Formula	Symmetry	System	Method	Result	lab value
CdCuGaS3	Cm	-	r2SCAN meta-GGA	ρ 4.58 g/cm3; formation energy with respect to competing phases 28 meV atom⁻¹; E_coh per atom 3.49 eV/atom	-
PrTh31	Pm-3m	no spin	r2SCAN meta-GGA	ρ 11.79 g/cm3; density of states at the Fermi level 1.177 per eV per atom	-
Al5La9S21	P63	-	HSE06 hybrid DFT	ρ 4.19 g/cm3; formation energy with respect to competing phases -8 meV atom⁻¹	-
K3Mn2O8	R-3m	-	r2SCAN meta-GGA	ρ 2.95 g/cm3; formation energy with respect to competing phases -18 meV atom⁻¹; E_coh per atom 4.17 eV/atom; density of states at the Fermi level 0.49 per eV per atom	-
C2TiZr3	R3m	-	r2SCAN meta-GGA	ρ 5.88 g/cm3; formation energy with respect to competing phases 56 meV atom⁻¹; E_coh per atom 6.85 eV/atom; density of states at the Fermi level 0.55 per eV per atom	-
TaRuB	Pmma	-	r²SCAN+rVV10	ρ 13.49 g/cm3; formation energy with respect to competing phases 14 meV atom⁻¹; E_coh per atom 7.79 eV/atom; density of states at the Fermi level 0.52 per eV per atom	-
Sc2TeY	Cmcm	-	r2SCAN meta-GGA	ρ 4.96 g/cm3; formation energy with respect to competing phases 46 meV atom⁻¹; E_coh per atom 4.34 eV/atom; density of states at the Fermi level 0.77 per eV per atom	-
Ge2S6Si	Ibam	-	r2SCAN meta-GGA	ρ 2.80 g/cm3; formation energy with respect to competing phases 52 meV atom⁻¹; E_coh per atom 3.82 eV/atom	-
AsRhS	P213	-	r²SCAN+rVV10	ρ 7.18 g/cm3; E_coh per atom 4.75 eV/atom	AsRhS (pyrite-type derivative): density = 7.22 g/cm³ (298 K, X-ray density)
Al36TaTi36Zr35	R-3m	no spin	r2SCAN meta-GGA	ρ 5.05 g/cm3; E_coh per atom 5.04 eV/atom; density of states at the Fermi level 0.898 per eV per atom	-
N4Sc5Zr	Cm	-	r2SCAN meta-GGA	ρ 4.37 g/cm3; formation energy with respect to competing phases 47 meV atom⁻¹; E_coh per atom 6.21 eV/atom; density of states at the Fermi level 0.44 per eV per atom	-
Hf5Ge2Sb2	Cmce	-	r2SCAN meta-GGA	ρ 11.46 g/cm3; formation energy with respect to competing phases 11 meV atom⁻¹; E_coh per atom 5.65 eV/atom; density of states at the Fermi level 0.37 per eV per atom	-
Li3Ni4CrO8	C2/m	-	r2SCAN meta-GGA	ρ 5.25 g/cm3; formation energy with respect to competing phases 9 meV atom⁻¹; E_coh per atom 4.78 eV/atom; density of states at the Fermi level 0.18 per eV per atom	-
MgGeTeO6	P42nm	-	r²SCAN+rVV10	ρ 5.79 g/cm3; formation energy with respect to competing phases 2 meV atom⁻¹; E_coh per atom 4.69 eV/atom	-
Ca2CoOsSi2	P-4m2	-	r2SCAN meta-GGA	ρ 5.56 g/cm3; formation energy with respect to competing phases -6 meV atom⁻¹; E_coh per atom 4.91 eV/atom; density of states at the Fermi level 0.51 per eV per atom	-
MgPRu2	Cmcm	-	r2SCAN meta-GGA	ρ 7.49 g/cm3; formation energy with respect to competing phases 14 meV atom⁻¹; E_coh per atom 4.93 eV/atom; density of states at the Fermi level 0.43 per eV per atom	-
Au4Pd4Sc	I4/mmm	-	r2SCAN meta-GGA	ρ 14.18 g/cm3; formation energy with respect to competing phases -1 meV atom⁻¹; E_coh per atom 4.26 eV/atom; density of states at the Fermi level 0.36 per eV per atom	-
Sc7Pd2Te2	Imm2	-	r2SCAN meta-GGA	ρ 5.25 g/cm3; formation energy with respect to competing phases 10 meV atom⁻¹; E_coh per atom 4.57 eV/atom; density of states at the Fermi level 0.83 per eV per atom	-
half-Heusler AuErPb	-	-	r2SCAN meta-GGA	ρ 12.41 g/cm3; formation energy with respect to competing phases -72 meV atom⁻¹; density of states at the Fermi level 0.04 per eV per atom	-
Hg2CdTeSe2	Imm2	-	r²SCAN+rVV10	ρ 7.20 g/cm3; formation energy with respect to competing phases 42 meV atom⁻¹; E_coh per atom 2.13 eV/atom	-
MgO5Zr2	Cmcm	-	DFT (PBEsol)	ρ 4.45 g/cm3; formation energy with respect to competing phases 54 meV atom⁻¹	-
MoRu2V3	P-3m1	-	r2SCAN meta-GGA	ρ 9.17 g/cm3; formation energy with respect to competing phases -4 meV atom⁻¹; E_coh per atom 5.69 eV/atom; density of states at the Fermi level 0.84 per eV per atom	-
MoO2Sn	C2/m	-	HSE06+D3	ρ 7.24 g/cm3; formation energy with respect to competing phases 173 meV atom⁻¹	-
InSe2Y	R-3m	-	r²SCAN+rVV10	ρ 5.36 g/cm3; formation energy with respect to competing phases 33 meV atom⁻¹; E_coh per atom 4.60 eV/atom	-